Computed values

r2SCAN run on rhombohedral Ni2YZn (space group R-3m) finished: density = 6.876 g/cm³, mean distance to the nearest neighbour = 2.481 Å, lattice constant a = 4.103 Å, lattice constant c = 13.50 Å, mean distance from the Zn site to its 6 nearest neighbours = 2.410 Å
r2SCAN run on WTi3CN (space group Amm2) finished: density = 7.824 g/cm³, mean distance to the nearest neighbour = 2.051 Å, lattice constant a = 3.063 Å, lattice constant b = 7.032 Å, lattice constant c = 6.965 Å, mean distance from the W site to its 3 nearest neighbours = 2.109 Å
r2SCAN run on orthorhombic AgAuLaPd (space group Pmmm) finished: density = 10.77 g/cm³, mean distance to the nearest neighbour = 2.999 Å, lattice constant a = 3.846 Å, lattice constant b = 4.602 Å, lattice constant c = 4.794 Å, mean distance from the Ag site to its 12 nearest neighbours = 3.132 Å
r2SCAN run on orthorhombic Ir4La2NbTa3 (space group C222) finished: density = 13.14 g/cm³, mean distance to the nearest neighbour = 2.752 Å, lattice constant a = 6.319 Å, lattice constant b = 10.66 Å, lattice constant c = 6.315 Å, mean distance from Ta to its 4 nearest neighbours = 2.582 Å
HSE06 run on trigonal ClF2Li3 (space group P-3m1) finished: density = 2.397 g/cm³, mean distance to the nearest neighbour = 2.178 Å, lattice constant a = 3.153 Å, lattice constant c = 7.584 Å, mean distance from the Li site to its 6 nearest neighbours = 2.223 Å
r2SCAN run on CsCa2InCl6 (space group R3) finished: density = 2.885 g/cm³, mean distance to the nearest neighbour = 2.832 Å, lattice constant a = 7.605 Å, lattice constant c = 18.64 Å, mean distance from the Cs site to its 6 nearest neighbours = 3.656 Å
PBEsol run on beta-MoO3 finished: density = 4.457 g/cm³, mean distance to the nearest neighbour = 1.758 Å, lattice constant a = 5.292 Å, lattice constant b = 5.204 Å, lattice constant c = 7.791 Å, β of the conventional cell = 91.27 °; vs observed: MoO3 (Pnma): density 4.7 g/cm³ (298 K)
r2SCAN run on Y6Zn3Al2Ga (space group Immm) finished: density = 5.144 g/cm³, mean distance to the nearest neighbour = 3.074 Å, lattice constant a = 5.053 Å, lattice constant b = 7.175 Å, lattice constant c = 15.19 Å, mean distance from Al to its 8 nearest neighbours = 3.111 Å